Formula, System, Functional, Remark, Result
step in which adsorbed Ni(C2H5)Cl and adsorbed H react to give adsorbed NiCl and adsorbed C2H6 on Al/Ni-terminated NiAl(110), -, r²SCAN+rVV10//rev-vdW-DF2, this method puts whole depositions too far uphill, reaction energy at infinite separation of the adsorbed species 0.04 eV
Al(CH3)ClI(ads) → AlClI(ads) + CH3(ads) on Al3Ta(110) with Al termination, -, RPBE//rev-vdW-DF2, this method puts whole depositions too far uphill, reaction energy at infinite separation of the adsorbed species 0.45 eV
amorphous HfO2 with 6.7 OH per nm², "reaction [C11H19O2]* + HfCp(NMe2)3 → NMe2* + [C11H19O2]Hf(C5H5)(NMe2)2* (HfCp(NMe2)3 = (cyclopentadienyl)tris(dimethylamido)hafnium) at a full inhibitor layer of 2,2,6,6-tetramethyl-3,5-heptanedione (enol) (bound by Hthd + OH* → C11H19O2* + H2O; 1.7 per nm²), less one molecule per cell,, 1.19 nm² cell", ωB97M-V//r²SCAN+rVV10, "not checked against measurements; a product has no bond to the surface, and might desorb; one patch of a glass that a learned potential made", "reaction energy to the adsorbed products, relative to the separated reactants -0.65 eV"
CCHCHCC(C)O* → CCHCHC* + CCO* on Ir(111), -, RPBE//rev-vdW-DF2, not checked against measurements, reaction energy at infinite separation of the adsorbed species -0.43 eV